Computed values

| compound | system | functional | remark | +3/+2 transition level above the VBM of bixbyite In2O3 [eV] |
|---|---|---|---|---|
| oxygen vacancy complexed with hydrogen in the vicinity of the interface of amorphous Al2O3 with bixbyite-type In2O3(001) | distance to interface 1: 7.3 Å, bixbyite In2O3 side | HSE06 | one site in one model; one charge is only metastable; the passivant doesn't stay bonded at the defect; its depth differs with its charge; this method missed its lab check | 3.22 |